{"formula": "K3Cu3Ta2S8", "sg": "C2/c", "xc": "r²SCAN+rVV10", "mean atomic volume [A^3/atom]": 24.4}
{"formula": "lithium thioantimonate", "sg": "I-42m, tetragonal", "xc": "HSE06", "mean atomic volume [A^3/atom]": 21.8}